compound	space group	theory	remark	ΔH_mix relative to HfNbPd (P4/nmm) and HfNbNi (P4/nmm) [meV/atom]
PdNiNb₂Hf₂	No. 99	DFT-HSE06	doubtful: it includes the strain energy of another functional's geometry	7.829